Calculated properties

ferroelectric orthorhombic HfO2, complex formed by a La-on-Hf substitution and a Ta-on-Hf substitution, q = -3, S = 1/2, approximately C1 symmetry / PBEsol on HSE06 geometries (remark: the electron may be partly the host's own) / total spin-up minus spin-down population of the Hf atoms: 0.23 electrons / total spin-up minus spin-down population of the La atoms: 0.00 electrons / total spin-up minus spin-down population of the O atoms: 0.30 electrons / total spin-up minus spin-down population of the Ta atoms: 0.47 electrons
HfZrO4 in Pc, Sc on Hf's site next to a vacancy of O, polar orthorhombic phase, Hf and Zr in alternate (001) planes, charge +2, spin 1/2, on the O site with 2 Hf and 1 Zr at a mean 2.11 Å, about C1 symmetry / r2SCAN on HSE06 geometries / total spin-up minus spin-down population of the Hf atoms: -0.01 electrons / total spin-up minus spin-down population of the O atoms: 1.04 electrons / total spin-up minus spin-down population of the Sc atoms: -0.01 electrons / total spin-up minus spin-down population of the Zr atoms: -0.03 electrons